Simulation summary

pyrrole adsorbed on α-cristobalite SiO2(101) with 4.9 single silanols per nm², non-dissociative adsorption, θ = 0.61 nm⁻² by ωB97M-V//r2SCAN+rVV10 (remark: the same calculation in r2SCAN+rVV10 missed its lab check) => E_slab+ads − E_slab − E_ads,free -0.75 eV
HfCl₄ adsorbed on hydroxylated α-Al₂O₃(0001), with 5.1 terminal OH and 5.1 bridging OH per nm², non-dissociative adsorption, θ = 0.73 nm⁻² by ωB97M-V//r2SCAN+rVV10 (remark: not checked against measurements; a bond of the surface opens) => E_slab+ads − E_slab − E_ads,free -2.18 eV
SOCl2 adsorbed on Si(100)-(2×1), with one H on each dimer atom, coverage 0.85 per nm², intact by r2SCAN+rVV10 (remark: not checked against measurements; at best metastable, as a reacted form is lower in r2SCAN+rVV10) => E_slab+ads − E_slab − E_ads,free -0.34 eV
MoF₄ on the (110) surface of molybdenum precovered with 8.0 oxygen atoms per nm², 1.12 nm² surface supercell by r2SCAN+rVV10//rev-vdW-DF2 (remark: the same calculation in rev-vdW-DF2 missed its lab check on clean surfaces; the layer rearranges into a higher form than its reference, and a lower one may exist) => chemisorption or physisorption energy (negative if bound) -3.37 eV, weakening of adsorption relative to the clean surface (positive if weaker) 1.13 eV
N₂H₄ on the (001) face of fluorinated monoclinic HfO₂ with 7.6 bridging F/nm², non-dissociative adsorption, θ = 0.95 nm⁻² by RPBE-D3//r2SCAN+rVV10 (remark: not checked against measurements; one of several forms of this termination; the surface is metastable, as it has a lower form) => E_slab+ads − E_slab − E_ads,free -1.77 eV
RuOF on the (0001) surface of ruthenium precovered with 23.6 boron atoms per nm², 1.02 nm² surface supercell by r2SCAN+rVV10//rev-vdW-DF2 (remark: the same calculation in rev-vdW-DF2 missed its lab check on clean surfaces; a pose with a barely broken bond is lower; an adsorbed state may be short-lived; the layer has a lower arrangement that the search missed; the search may have missed a lower arrangement of the layer; may be bound too weakly, as this method favours another spin) => chemisorption or physisorption energy (negative if bound) -7.07 eV, weakening of adsorption relative to the clean surface (positive if weaker) -1.78 eV